| Compound | Space group | Theory | Result |
|---|---|---|---|
| Mg3Cu2 | P42/mnm | r2SCAN meta-GGA | D_calc 3.94 g/cc; formation energy with respect to competing phases 19 meV/atom; cohesive energy 2.67 eV atom⁻¹; DOS(EF) 0.26 per eV per atom |
| Y5MnGa3 | P63/mcm | r2SCAN meta-GGA | shear modulus 35 GPa; modulus of elasticity 87 GPa |